Calculated properties

reaction Ru(PhEt)(chd)* + O* → Ru(PhEt)* + cyclo[CH(O)CH2CH2CHCHCH]* on Ru(0001), PhEt: ethylbenzene, chd: 1,3-cyclohexadiene; harmonic transition-state theory on RPBE//rev-vdW-DF2 (remark: the path may rise further; only an estimate, as no saddle converged); 200 °C forward rate constant per site at unit coverages, log10(k/s⁻¹) -0.5; 300 °C forward rate constant per site at unit coverages, log10(k/s⁻¹) 1.8; 400 °C forward rate constant per site at unit coverages, log10(k/s⁻¹) 3.4; log10 of the reverse rate constant in s⁻¹ at 300 °C, per site at unit coverages -7.9